crystal & symmetry & case & functional & result \\
\hline
CuGaW2O8 & P2 & - & PET-MAD-S 1.6 (machine-learned potential) & atomic volume 10.7 Å^3/atom \\
chalcopyrite AlCuTe$_{2}$ & - & +2.4% uniaxial strain along [110] & DFT (PBE) & ΔE vs. the undeformed cell 3.112 meV atom⁻¹; axial stress under uniaxial loading (tensile positive) 1.493 GPa \\
Ru$_{2}$TiNbO$_{8}$ & P2/m & - & DFT (PBEsol) & calculated band gap 0.00 eV \\
SnMgO$_{2}$ & R$\bar{3}$m & - & PET-OMat-S (machine-learned potential) & atomic volume 13.0 Å^3/atom \\
Ba3HfTi2O9 & Amm2 & - & r2SCAN meta-GGA & atomic volume 13.3 Å^3/atom \\
W3HfS8 & P-6m2 & -2% biaxial strain in the (0001) plane & GFN1-xTB (tight binding) & atomic volume 17.5 Å^3/atom \\
Ca3Cu3SbPAs & P-6 & - & DFT (PBEsol) & atomic volume 18.9 Å^3/atom \\
NiCoSi$_{4}$ & C2/m & +1.5% biaxial strain in the (001) plane, other dimensions held & DFT (PBEsol) & calculated band gap 0.00 eV \\
ordered Sn$_{0.5}$Si$_{0.5}$O$_{2}$ & P2 & +1.5% uniaxial strain along [100] & MACE-MPA-0 (machine-learned potential) & atomic volume 14.9 Å^3/atom \\
beta-quartz SiO$_{2}$ & - & +1.5% biaxial strain in the (0001) plane & Tersoff (force field) & lowest optical phonon frequency at Γ (imaginary shown as negative) -110.9 1/cm \\
BiSb$_{3}$S$_{6}$ & - & 2D sheet & HSE06@PBE & electron affinity χ 4.90 eV \\
tetragonal NaBiF₂Cl₂ & P4mm, tetragonal & - & PBE+D3 & atomic volume 18.0 Å^3/atom \\
VCuOTe & P4/nmm & +1% biaxial strain in the (001) plane, other dimensions held & DFT (PBEsol) & calculated band gap 0.00 eV \\
Mg2ZnO3 & I4/mmm & +0.8% uniaxial strain along [100] & PBE0@PBE & calculated minimum direct band gap 5.712 eV \\
Mg2CdPI2Cl & P4/mmm & -1% uniaxial strain along [001] & PET-OMAD-S (machine-learned potential) & atomic volume 25.6 Å^3/atom \\
CdZnCa$_{8}$O$_{10}$ & R$\bar{3}$m & - & DFT (PBE) & a 3.396 angstrom; c lattice constant 82.05 angstrom; density 4.003 g/cc; average distance from each atom to its closest neighbor 2.381 angstrom \\